At the HISS level, a Ge dangling bond (backed by two Ge and one O) near the interface of Al2O3 on Ge(001) (0.3 Å into the Ge from interface 2, the lower (001) face of Ge against Al2O3, total charge 0, reaction: Ge• + HF → Ge-F + H) (remark: one path at one site in one model; not checked against measurements) shows a ΔE(∞), reactants and products each at infinite separation of 1.64 eV.